Computed values

1. LaWF6 in Fm-3m, no. 225: SevenNet-0 (machine-learned potential) isotropic shear modulus μ (Hill approximation) 27.24 GPa, isotropic Young's modulus in the Voigt–Reuss–Hill (VRH) scheme 73.97 GPa, elastic modulus C11 203.4 GPa, elastic modulus C12 28.28 GPa, elastic modulus C44 9.01 GPa, Poisson's ratio (Voigt–Reuss–Hill average) 0.358
2. NiPt3As8 in R-3, no. 148: SevenNet-l3i5 (machine-learned potential) isotropic shear modulus μ (Hill approximation) 46.15 GPa, isotropic Young's modulus in the Voigt–Reuss–Hill (VRH) scheme 124.0 GPa, highest phonon frequency at q = 0 for the cell used in the calculation 234.5 cm^-1, ΔE_mix vs. Pa-3 PtAs2 and Pa-3 NiAs2 4.587 meV/atom, Poisson's ratio (Voigt–Reuss–Hill average) 0.343, longitudinal sound speed in the polycrystalline material 4.505 km s⁻¹